Calculated properties

At the HSE06 level, tin on the gallium site with added hydrogen near the interface of a-Al2O3 on a-InGaZnO4 (2.5 Å into the amorphous InGaZnO4 from interface 2) (remark: one site in one model; this method missed its lab check) shows an isotropic 119Sn hyperfine parameter at the most spin-polarized atom in charge state +1 of -9318.3 MHz.